{"compound": "4H-SiC", "space_group": "P63mc", "system": "vacancy of C next to a vacancy of C, 4H polytype, charge -1, spin 1/2, on the quasi-cubic site of C and the quasi-cubic site of C, about C1 symmetry, nucleus: C with 4 Si at 1.87 to 1.89 Å, 4.83 Å from the atom with the most spin", "method": "hybrid DFT (HSE06)", "¹³C Fermi contact term a [MHz]": 25.5, "dipolar ¹³C hyperfine coupling constant T (A∥ = a_iso + 2T) [MHz]": 3.69, "Voronoi atomic spin population ρ [electrons]": 0.042, "s-projected spin magnetization within the atom's PAW sphere [electrons]": 0.004, "PAW-sphere p spin population of the atom [electrons]": 0.019}